compound  symmetry  system  observed  functional  result
orthorhombic silver gallium sulfide  -  -  AgGaS2 (chalcopyrite, I-42d): density = 4.72 g/cm³ (X-ray)  r2SCAN meta-GGA  density 4.64 g/cm³; energy above competing phases -68 meV/atom; cohesive energy 3.52 eV/atom
orthorhombic Re3B (rhenium boride)  Cmcm  -  -  r2SCAN meta-GGA  energy of formation -0.22 eV per atom
rhombohedral Al2BaO7Sb2  R32  -  -  r2SCAN+rVV10  depth of the self-trapped hole's level 2.05 eV; hole self-trapping energy 0.659 eV
tetragonal pentamolybdenum trisilicide  I4/mcm  (310) slab  -  DFT (PBEsol)  surface energy 2.84 J/m²
cubic Pd3S4 (palladium sulfide)  Fd-3m  (210) slab  -  r2SCAN meta-GGA  surface energy 0.76 J/m²
tetragonal AgZn2AlSe4 (silver zinc aluminum selenide)  I-42m  -  -  HSE06 hybrid DFT  calculated band gap 2.26 eV
tetragonal Ce-Zr-In compound CeZrIn6  P4/mmm  -  -  r2SCAN+rVV10  volume 23.6 Å³ per atom
orthorhombic AgCd2AlO4 (silver cadmium aluminum oxide)  Pmn2_1  (110) slab  -  r2SCAN meta-GGA  surface energy 0.76 J/m²
orthorhombic RbBiZnTe3 (rubidium bismuth zinc telluride)  Cmcm  (130) slab  -  r2SCAN+rVV10  surface energy 0.32 J/m²
orthorhombic In-Sn-Bi compound InSnBi  Pnma  (301) slab  -  r2SCAN+rVV10  surface energy 0.49 J/m²
tetragonal Ba3Hf2O7 (barium hafnium oxide)  I4/mmm  -  -  G0W0@r2SCAN (with r2SCAN's spin-orbit coupling added)  calculated least direct gap by G0W0 with spin-orbit coupling 5.72 eV; calculated excess of the least direct gap over the band gap by G0W0 with spin-orbit coupling 0.05 eV
Ni6Zn3In  P21/m  -  -  r2SCAN+rVV10  volume 11.9 Å³ per atom